Computed values

compound  space group  case  functional  remark  substitutional energy [eV]
Ge3N4  I-43d, no. 220  Se_N center, sublattice concentration 1/16  MACE-MPA-0 (machine-learned potential)  -  2.31
MoSSe  P-3m1, no. 164  Sb_Mo center, -3% biaxial strain in the (0001) plane (indexed on the ordered cell), 1 in 8  PBE+D3(BJ)  -  5.77
zinc-blende SnSi  -  B_Sn center, sublattice concentration 1/16  PET-MAD-S 1.6 (machine-learned potential)  -  0.62
CaZn2Sb2  P-3m1  Sn substituting for Sb, 1 in 12  DFT (LDA)  doubtful: it includes the strain energy of another functional's geometry  0.69
GeSi7  Pm, no. 6  Sn_Ge center, sublattice concentration 1/4  DFT (LDA)  -  0.47
SnSi3 (tin silicide)  P-4m2, no. 115  As_Si center (next to 2 Si and 2 Sn), sublattice concentration 1/24  DFT-PBEsol  doubtful: it includes the strain energy of another functional's geometry  0.28
H2MnO2  C2/m, no. 12  Co_Mn center, sublattice concentration 1/6  rev-vdW-DF2  -  1.47
TiNbB2 (titanium niobium boride)  Amm2, no. 38  Zr_Nb center, sublattice concentration 1/7  SevenNet-l3i5 (machine-learned potential)  -  0.41